DFT results

[DFT (r2SCAN)] tetragonal Ta-Fe-Pt compound TaFePt2 (space group I4/mmm, #139), (0 0 1) slab: E_surf = 2.60 J m⁻²